First-principles data

When the Pb3CdS4 (100) surface [Imm2] (4.1 Å film) is calculated with optB88-vdW, the valence band maximum below the vacuum level is 5.03 eV. We ran EV93 on the Hg2Zn2SeTe3 (11-20) surface [P3m1] (6.6 Å film) and found that its conduction band minimum below the vacuum level is 3.49 eV. When W4IrRh3Ni16 [P-43m] is calculated with PBEsol, the average DOS within approximately ±0.4 eV of the Fermi level is 1.042 states/eV per atom and the energy of mixing ΔE_mix (reference states: WRhNi4 and WIrNi4, both in space group F-43m) is 0.415 meV atom⁻¹. We ran HSE06 on Cd2Zn4S5Te [P3] and found that its unit-cell edge length a is 6.979 Å, its c lattice constant is 6.558 Å, its volumetric mass density is 4.648 g/cm3, its average nearest-neighbour interatomic distance is 2.411 Å and its average nearest-neighbor distance around Zn (CN = 4) is 2.418 Å. We ran r2SCAN on a neutral As-on-In antisite (site 2 of 3) in In3AlN3As [P3m1] (32-atom cell) and found that its mean radial displacement of the defect's first coordination shell (positive outward) is -0.037 Å and its maximum host-atom displacement is 0.225 Å. We ran PBEsol on W substituting for Zr in ScZr3O [R-3m] (1 in 21) and found that its substitution energy is 1.97 eV. We ran PBEsol+DMFT on Mn2CoGa [F-43m] and found that its largest lasting magnetic moment of any d shell in the paramagnetic regime is 3.245 Bohr magnetons and its largest instantaneous d-shell magnetic moment is 3.477 Bohr magnetons. We ran MACE-MPA-0 (machine-learned potential) on Hf3Ti2C5 [Immm] and found that its compression modulus is 253 GPa.